{"compound": "amorphous InGaO_x (In/Ga = 1/2)", "system": "In atom (bonded to 6 O; 3.30 Å from the defect) at an O vacancy (charge +2; the missing O was bonded to 1 In and 2 Ga; nearest metals In at 1.9 Å, Ga at 2.0 Å, Ga at 2.1 Å, In at 3.3 Å and In at 3.4 Å)", "method": "r2SCAN", "remark": "not checked against measurements; a learned potential made the glass; includes a lasting rearrangement of the glass; without the cell's charged background, about 0.2 eV higher per unit of positive charge; with the core hole its sign may differ", "initial-state In 1s binding energy relative to the average for indium in the defect-free film [eV]": 0.55, "initial-state In 1s core-level binding energy shift relative to the same atom in the defect-free structure [eV]": 0.50}
{"compound": "elemental tantalum (Ta)", "space_group": "Im-3m", "system": "pulled along [100] under a steady isostatic pressure of 8 GPa, otherwise free to deform, stress and strain zeroed after pressurization", "method": "PBEsol", "remark": "not checked against measurements", "ideal tensile strength σ_ideal at the first Cauchy stress maximum [GPa]": 17.2, "engineering tensile strain at peak stress [%]": 16.7}
{"compound": "baddeleyite-type hafnium(IV) oxide", "system": "Ti–N defect pair (Ti_Hf–N_O), ground-state configuration in each charge state", "method": "HSE06", "remark": "not checked against measurements", "V_rel (q = +2, EF = VBM) [Å³]": -2.6, "ΔV_rel (q = +2, EF = EC) [Å³]": -2.5}
{"compound": "TiAlN2", "space_group": "I4_1/amd", "system": "Pt in an interstitial position (Pt_i), ordered alloy", "method": "RPBE on r2SCAN geometries", "remark": "not checked against measurements", "heat of solution of Pt from bulk platinum [eV]": 8.73}